{"compound": "strontium oxide (Sr4O3)", "space_group": "R-3m", "method": "rev-vdW-DF2", "magnetization M [μB/atom]": 0.00}
{"compound": "gadolinium pyrogermanate", "space_group": "P41212", "method": "r2SCAN", "remark": "the magnetic order is undecided", "maximum local magnetic moment [μB]": 6.85, "volume magnetization μ_0M [T]": 0.00, "energy of the lowest non-ferromagnetic order relative to the ferromagnetic state [meV per magnetic atom]": -2}
{"compound": "silver hexafluorotantalate", "space_group": "P42/mcm", "method": "HSE06", "computed E_g [eV]": 5.52}
{"compound": "palladium boride (Pd7B4)", "space_group": "C2/c", "system": "(31-1) surface plane", "method": "r2SCAN", "work function [eV]": 4.55}
{"compound": "GaCuSi2P4", "space_group": "I-42m", "method": "r2SCAN", "formation energy [eV per atom]": -0.32}
{"compound": "lithium indium oxide", "space_group": "I41/amd", "method": "PBEsol", "average volume per atom [Å3/atom]": 10.9}
{"compound": "ZnCuAgSiTe4", "space_group": "Pc", "system": "hydrogen in an interstitial position", "method": "the study of a defect (r2SCAN, against HSE06's band edges)", "E_f(defect) at E_F = (E_V + E_C)/2 for the most favorable chemical potentials [eV]": 1.40}
{"compound": "radium molybdenum oxide (RaMo6O12)", "space_group": "I4/m", "method": "HSE06", "maximum local magnetic moment [μB]": 0.73, "volume magnetization μ_0M [T]": 0.00, "energy of the lowest non-ferromagnetic order relative to the ferromagnetic state [meV per magnetic atom]": -8}
{"compound": "Mo3TaHfY23O48", "space_group": "P1", "method": "r2SCAN", "crystal density [g/cm^3]": 5.65, "ΔE vs. competing phases [meV per atom]": 8, "crystal binding energy relative to isolated atoms [eV per atom]": 7.06}
{"compound": "Pd14IrGe5Te6", "space_group": "Cm", "system": "(001) surface plane, slab: large", "method": "BEEF-vdW, on RPBE's structures", "H adsorption energy (BEEF-vdW) [eV]": 0.69, "S adsorption energy (BEEF-vdW) [eV]": 0.56, "BEEF-vdW adsorption energy difference (H minus S) [eV]": 0.14}
{"compound": "LiGaSe2", "space_group": "P41212", "method": "r2SCAN+rVV10", "formation energy [eV per atom]": -0.99}
{"compound": "intermetallic Hf2MoAl3", "space_group": "P63/mmc", "method": "r2SCAN", "remark": "the magnetic order is undecided", "magnetization M [μB/atom]": 0.00}
{"compound": "MgZnAlO5B", "space_group": "P2/m", "method": "TASK", "computed E_g^dir − E_g (TASK) [eV]": 0.56}
{"compound": "magnesium beryllium carbide (MgBe31C16)", "space_group": "I-43m", "method": "HSE06", "computed E_g [eV]": 1.86}
{"compound": "Ag2CrGe8Te11", "space_group": "P1", "system": "(011) surface", "method": "r2SCAN", "γ_surf [J m-2]": 0.24}
{"compound": "titanium vanadium boride (Ti8VB18)", "space_group": "R-3m", "method": "r2SCAN", "magnetization M [μB/atom]": 0.00}
{"compound": "lithium lanthanum aluminum oxide (Li2LaAlO4)", "space_group": "I-42m", "method": "HSE06", "average volume per atom [Å3/atom]": 11.2}
{"compound": "LaAc2GaN3", "space_group": "R-3m", "method": "r2SCAN", "modulus of elasticity in shear [GPa]": 30, "Young's modulus [GPa]": 82}
{"compound": "chromium cobalt boride (Cr2CoB2)", "space_group": "Cmmm", "system": "(111) surface plane", "method": "RPBE", "DFT-RPBE adsorption energy E_ads of H [eV]": -0.68, "DFT-RPBE adsorption energy E_ads of N [eV]": -1.08, "ΔE_H* − ΔE_N* (RPBE) [eV]": 0.40}
{"compound": "intermetallic Sr7CuBi2", "space_group": "Cmc21", "method": "r2SCAN+rVV10", "modulus of elasticity in shear [GPa]": 12, "Young's modulus [GPa]": 30}
{"compound": "RbBaTaNb4O9", "space_group": "P4mm", "method": "r2SCAN", "crystal density [g/cm^3]": 7.22, "ΔE vs. competing phases [meV per atom]": 29, "crystal binding energy relative to isolated atoms [eV per atom]": 6.58, "DOS at E_F [per eV per atom]": 0.21}
{"compound": "manganese titanium vanadium oxide (MnTiV4O14)", "space_group": "R-3", "method": "r2SCAN+U", "maximum local magnetic moment [μB]": 2.52, "volume magnetization μ_0M [T]": 0.00, "energy of the lowest non-ferromagnetic order relative to the ferromagnetic state [meV per magnetic atom]": -3.9}
{"compound": "Pb2Lu17Ta5O42", "space_group": "P1", "method": "HSEsol", "computed E_g [eV]": 2.99}
{"compound": "barium mercury tantalum oxide (Ba5HgTa24O66)", "space_group": "P321", "method": "r2SCAN", "average volume per atom [Å3/atom]": 13.4}